formula, theory, remark, Cahill-Pohl minimum thermal conductivity at 300 K [W/(m K)], Cahill-Pohl minimum thermal conductivity at high temperature [W/(m K)], longitudinal speed of sound [km/s], transverse speed of sound [km/s]
a-Ge₂₈Se₃₆Si₃₆, r2SCAN+rVV10, a learned potential made the glass; its conductivities tend to be high, 0.52, 0.55, 3.90, 2.25
a-As₃₆Se₆₄, r2SCAN+rVV10, a learned potential made the glass; its conductivities tend to be high, 0.25, 0.25, 2.10, 1.09
a-Ge₂₅Se₂₈Si₆Te₄₁, r2SCAN+rVV10, a learned potential made the glass; its conductivities tend to be high, 0.26, 0.26, 2.28, 1.28
a-Ti₀.₃₈Ge₀.₃₃Ta₀.₂₉O₂.₁₄₅, r2SCAN+rVV10, a learned potential made the glass, 0.81, 0.87, 4.26, 2.40
a-Ge₃₁Sb₃₄Te₃₅, r2SCAN+rVV10, a learned potential made the glass; its conductivities tend to be high, 0.31, 0.31, 2.64, 1.48
a-Al₀.₅Y₀.₃₈Zr₀.₁₂O₁.₅₆, r2SCAN+rVV10, a learned potential made the glass, 1.1, 1.3, 6.25, 3.36
a-SiOxNy (O:N = 45:55), r2SCAN+rVV10, a learned potential made the glass, 1.5, 2.0, 8.69, 5.01
a-As₂₉Ge₂₈Se₂₀Te₂₃, r2SCAN+rVV10, a learned potential made the glass; its conductivities tend to be high, 0.30, 0.31, 2.51, 1.37